Simulation summary

SevenNet-0 (machine-learned potential) predicts that a Co_Pt center in BaPtSi3 (space group I4mm) (1 of 5 replaced) has a substitution energy of 1.21 eV.
optB86b-vdW gives a Pb_Bi center (site 1 of 3) in Bi3SbSe3Te3 (space group P1) (1 of 9 replaced) (remark: doubtful: it includes the strain energy of another functional's geometry) a substitution energy of 0.11 eV.
SCAN gives a Ga_Cd center in CdS (cadmium sulfide) (space group I4/mmm) (+3% biaxial strain in the (001) plane, 1/16 doping) (remark: doubtful: it includes the strain energy of another functional's geometry) a substitution energy of 0.60 eV.
MACE-MPA-0 (machine-learned potential) predicts that an Al_Si center (site 2 of 2) in Pd2Si (palladium silicide) (space group P31m) (1 of 9 replaced) has a substitution energy of -0.14 eV.